{"formula": "zinc-blende ZnSe", "sg": "F-43m", "case": "Cd on Zn's site, with the pure elements as reservoirs", "xc": "rev-vdW-DF2 with HSE06 band edges", "remark": "not checked against measurements", "formation energy ΔE_f with the Fermi level at the center of the bandgap [eV]": 0.41, "favoured charge state with the Fermi energy at the middle of the band gap [e]": 0.00}
{"formula": "gaseous GeF(NH2)", "case": "name: amidofluorogermanium", "xc": "binary-encounter-Bethe (BEB) theory on G0W0 levels//ωB97X-D3(BJ)", "remark": "not checked against measurements", "electron ionization (EI) cross-section peak energy [eV]": 80}
{"formula": "gaseous Re(CH3O)Cl4", "xc": "PW6B95-D3(BJ)//ωB97X-D3(BJ)", "remark": "the singlet is spin-contaminated, so the true gap may be twice this; strong spin-orbit coupling is left out", "energy of the singlet state with respect to the triplet state [kJ/mol]": 27.3}
{"formula": "bare Al(111)", "case": "band of the antisymmetric deformation of CH3 bonded to Al (mixed with the antisymmetric deformation of CH3 bonded to Si; 2 modes per cell) at the reacting site after the step SiMe3* → SiMe2* + Me* (earlier: SiMe3(NMe2) dissociates at its bond to NMe2), 1.1 nm² cell", "xc": "rev-vdW-DF2", "remark": "not checked against measurements; the product may have lower forms", "integrated IR absorption intensity per cell, polarised along the surface normal [km/mol]": 0.1}
{"formula": "Si vacancy with 4 extra H atoms near the SiO2/Si(001) interface in model 2", "case": "z = 2.7 Å into Si, with z = 0 at interface 1", "xc": "HISS", "remark": "one site in one model; includes a wider rearrangement of the stack; not checked against measurements", "passivation energy E_pass vs. molecular H2 (E_F = E_v + E_g/2 of Si, exothermic if negative) [eV]": -2.27}
{"formula": "HfSiO4", "sg": "I41/amd", "case": "(B_{Si}–P_{Si}) defect complex, charge +1, spin 1/2, about Cs symmetry, nucleus: O with 1 B at 1.62 Å and 2 Hf at 2.32 to 2.36 Å, with the most spin", "xc": "HSE", "¹⁷O HFC principal value A_ii (lowest in magnitude) [MHz]": 74.0, "¹⁷O principal hyperfine coupling constant (middle by magnitude) [MHz]": 74.5, "largest-magnitude principal value of the ¹⁷O hyperfine tensor [MHz]": -311, "core correction A_1c to the ¹⁷O Fermi-contact hyperfine coupling [MHz]": 109}
{"formula": "SiHCl3* → SiHCl2* + Cl* step on TaSi2(10-12) with Si termination and 7.9 Cl per nm² preadsorbed", "case": "A = 1.53 nm²", "xc": "rev-vdW-DF2", "remark": "this method missed its lab check on clean surfaces' barriers; the layer has a lower arrangement that the search missed; the surface itself rearranges; counts from the reactant's rearranged layer; the top may be too high, as its layer is in a higher form than the reactant's; may include a further rebuilding of the surface; it binds differently on the clean surface", "transition-state destabilization relative to the clean surface, both energies referenced to the gas (positive = less stable) [eV]": 1.47}
{"formula": "*CH2C(O)CHCHCHCH → *CH2C(O)CHCHCHC + *H over Pt(111)", "xc": "r2SCAN+rVV10//rev-vdW-DF2", "remark": "not checked against measurements", "reaction energy at infinite separation of the adsorbed species [eV]": -0.12}